When the (110) surface of Mg2GeO4 [Pbam] (8.9 Å film) is calculated with LAK (remark: doubtful: it includes the strain energy of another functional's geometry), the γ_surf is 2.0 J/m^2.

We ran DFT (LDA) on As3 B5 P1 Sb1 (11-20) [No. 160] (film 5.1 angstroms in thickness) (remark: doubtful: it includes the strain energy of another functional's geometry) and found that its γ_surf is 1.7 J/m^2.

When Mg1 O2 Zn1 (100) [No. 129] (film 9.0 angstroms in thickness) is calculated with r²SCAN+rVV10, the γ_surf is 2.3 J/m^2.

When anti-K2NiF4-type K4OBr2 (100) (film 12.8 angstroms in thickness) is calculated with vdW-DF2 (remark: doubtful: it includes the strain energy of another functional's geometry), the γ_surf is 0.2 J/m^2.

We ran r²SCAN+rVV10 on Fe4 Hf5 Mo1 (110) [No. 123] (film 4.4 angstroms in thickness) (remark: doubtful: it includes the strain energy of another functional's geometry) and found that its γ_surf is 2.6 J/m^2.

When the (110) surface of Fe3Pt2Pd [P4/mmm] (7.6 Å film) is calculated with DFT-PBEsol, the γ_surf is 2.5 J/m^2.

When Co1 Pt3 (110) [No. 123] (film 5.8 angstroms in thickness) is calculated with DFT-PBEsol, the γ_surf is 2.4 J/m^2.

We ran DFT-PBEsol on Ta1 W3 (100) [No. 71] (film 9.5 angstroms in thickness) and found that its γ_surf is 4.2 J/m^2.

We ran DFT-PBEsol on Hg2 Te5 Zn3 (100) [No. 119] (film 8.8 angstroms in thickness) and found that its γ_surf is 0.3 J/m^2.

When Al1 C1 O1 Y1 (11-20) [No. 166] (film 5.2 angstroms in thickness) is calculated with DFT-PBEsol, the γ_surf is 2.0 J/m^2.

When Ba1 In1 Rh2 (10-10) [No. 194] (film 4.0 angstroms in thickness) is calculated with DFT-r2SCAN, the γ_surf is 1.2 J/m^2.

We ran r²SCAN+rVV10 on the (110) surface of Ni3Sn2Sb [Cmcm] (17.7 Å film) and found that its γ_surf is 1.6 J/m^2.

We ran PET-OMat-S (machine-learned potential) on Al2 Au6 Cu1 (001) [No. 69] (film 12.4 angstroms in thickness) and found that its γ_surf is 0.9 J/m^2.

When As2 Cu1 Ho1 (101) [No. 129] (film 3.6 angstroms in thickness) is calculated with MACE-MPA-0 (machine-learned potential), the γ_surf is 0.9 J/m^2.

When Hf2 N3 Nb1 Zr1 (11-20) [No. 160] (film 7.9 angstroms in thickness) is calculated with r²SCAN+rVV10+SOC, the γ_surf is 2.6 J/m^2.

We ran DFT-PBEsol on O4 Se1 Sr1 (001) [No. 88] (film 6.1 angstroms in thickness) and found that its γ_surf is 0.4 J/m^2.